HSE06 hybrid DFT predicts that Fe2Ni3Pt5 in P4/mmm has a computed band gap of 0.00 eV.
r2SCAN meta-GGA gives the (100) facet of Cu5Pd in Cmmm (7.3 Å thick layer) a computed band gap of 0.00 eV.